Simulation summary

AgCu (P6$_3$/mmc) by DFT-PBEsol (remark: doubtful: the cell is unstable against strain in DFT) -> C11 94.50 GPa, C12 134.4 GPa, C13 81.08 GPa, C33 157.6 GPa, C44 38.70 GPa
KNS$_3$ (R3m) by DFT-PBEsol -> C11 32.33 GPa, C12 14.45 GPa, C13 2.11 GPa, C33 17.85 GPa, C44 -3.67 GPa
Au$_2$InSn$_3$ (P-6m2) by SevenNet-l3i5 (machine-learned potential) -> C11 37.10 GPa, C12 47.18 GPa, C13 51.62 GPa, C33 68.49 GPa, C44 3.25 GPa
MgO$_4$Pb$_3$ (P-43m) by MACE-MPA-0 (machine-learned potential) (remark: doubtful: the cell is unstable against strain in DFT) -> C11 75.57 GPa, C12 55.10 GPa, C44 -13.23 GPa
NbTi$_5$ (P-62m) by DFT-PBEsol (remark: doubtful: the cell is unstable against strain in DFT) -> C11 -203.5 GPa, C12 482.5 GPa, C13 96.11 GPa, C33 205.8 GPa, C44 18.49 GPa
AuNSn$_3$ (Pm-3m) by DFT-HSE06 -> C11 71.01 GPa, C12 73.57 GPa, C44 5.67 GPa
barium fluosilicate (R-3) by DFT-PBEsol -> C11 30.23 GPa, C12 4.80 GPa, C13 2.03 GPa, C33 43.09 GPa, C44 15.24 GPa
AuGeIn (F-43m) by PET-OMAD-S (machine-learned potential) -> C11 65.52 GPa, C12 78.65 GPa, C44 -23.62 GPa